At the r²SCAN+U shifted to the HSE06 gap level, BaCo(CO3)2 (space group P-1) shows a photon energy at which the direct absorption coefficient reaches 1 μm⁻¹ of 4.92 eV, a computed absorption edge offset above E_g of 0.14 eV, a photon energy at which the direct absorption coefficient reaches 10 μm⁻¹ of 6.60 eV, a 589 nm absorption coefficient due to k-conserving transitions of 0.00 per μm and a η_max of an ideal 0.5 μm thick solar cell (direct transitions only) of 0.0 %.

According to r²SCAN shifted to the HSE06 gap, CuInHfTe2S (space group Cmcm, orthorhombic) has a computed absorption edge offset above E_g of 0.21 eV, a photon energy at which the direct absorption coefficient reaches 10 μm⁻¹ of 0.96 eV, a 589 nm absorption coefficient due to k-conserving transitions of 26 per μm and a η_max of an ideal 0.5 μm thick solar cell (direct transitions only) of 18.0 %.

At the r²SCAN+rVV10 level, La4Sb2O (space group I4/mmm) shows a g(E_F) of 0.74 per eV per atom.

At the r²SCAN+rVV10 level, C4H18B2P2 (space group P21/c, monoclinic) shows a formation energy relative to the convex hull of 86 meV per atom, a cohesive energy E_c of 3.75 eV/atom and a theoretical density of 1.05 g/cm³.

According to DFT (r2SCAN), Sc4Pt2Au (space group R-3m, rhombohedral) has a width of the hyperbolic frequency range of 0.00 eV and a mean imaginary dielectric constant ε₂ due to interband transitions at wavelengths of 800 to 2500 nm of 38.

According to DFT (r2SCAN), Ca2PtZn2 (space group C2/m, monoclinic) has an absorptive part of the interband relative permittivity at 0.5 eV of 85, an absorptive part of the interband relative permittivity at 0.75 eV of 49, an absorptive part of the interband relative permittivity at 1 eV of 31, an absorptive part of the interband relative permittivity at 1.25 eV of 20, an absorptive part of the interband relative permittivity at 1.5 eV of 16 and an absorptive part of the interband relative permittivity at 2 eV of 12.

According to DFT (r2SCAN), YbZn2(PO4)2 (space group P-1, triclinic) has a 3p-projected electron count per P site in the occupied bands of 1.0, a centroid of the occupied P 3p PDOS (E_F = 0) of -10.04 eV, a 2p-projected electron count per O site in the occupied bands of 4.8 and a centroid of the occupied O 2p PDOS (E_F = 0) of -7.65 eV.

At the DFT (r2SCAN) level, Fe2Ni (space group Cmcm) shows a maximum ρλ over the transport axes of 10.6 ×10⁻¹⁶ Ω m² and a spin polarization of the current of 76 %.

According to DFT (r2SCAN), Cu2Pt3O8 (space group P-1) has a modulus of the Cu atomic spin moment with SO coupling of 0.54 μB.

According to DFT (r2SCAN), CaScSe2 (space group P4/nmm, tetragonal) has a wavelength at the reflectance minimum of 610 nm and a reflectivity at the dip of 6 %.

According to DFT (r2SCAN), CaLa4Al5 (space group P4/mmm, tetragonal) has an average partial charge on calcium by Bader partitioning of 1.26 e, an average partial charge on lanthanum by Bader partitioning of 1.10 e and an average partial charge on aluminum by Bader partitioning of -1.13 e.

According to DFT (r2SCAN), MnRh6Sn (space group P4/mmm, tetragonal) has a magnetization M of 0.00 μB/atom.